Simulation summary

* a-InGaZnO4 dosed with 6.0 HCl per nm², starting from the bare surface, recoil ejection of Cl from the surface, momentum imparted along the outward normal to Cl lying 0.59 Å below the uppermost atom and held to the surface by 1 Cl-Zn bond, 1.16 nm² surface cell at 0 K: r2SCAN molecular dynamics (remark: not checked against measurements; a learned potential made the glass) estimated final outward KE of ejected Cl following a recoil of 5.093 eV 0.14 eV, estimated final outward KE of ejected Cl following a recoil of 6.928 eV 2.06 eV